tungsten tetraboride in P6_3/mmc, #194 / MS-PBEl / DOS within ~0.2 eV of EF 0.099 states/eV per atom